Q: What does an optimally tuned hybrid with spin-orbit coupling give for spinel In₂MgS₄?
A: The calculated electronic band gap is 3.16 eV.

Q: What does r2SCAN give for Pt₃Si₅Zn (space group C2/c, #15)?
A: The elastic shear modulus is 30 GPa and the elastic modulus is 84 GPa.